antimony trifluoride (space group R-3) | r²SCAN + spin-orbit coupling | valence spin splitting 0.00 meV | valence spin splitting coefficient α 0.00 eV Å | conduction spin splitting 0.00 meV | conduction spin splitting coefficient α 0.00 eV Å
Ba<sub>2</sub>AgBiO<sub>6</sub> (space group C2/m) | r²SCAN + spin-orbit coupling | valence spin splitting 0.00 meV | valence spin splitting coefficient α 0.00 eV Å | conduction spin splitting 0.00 meV | conduction spin splitting coefficient α 0.00 eV Å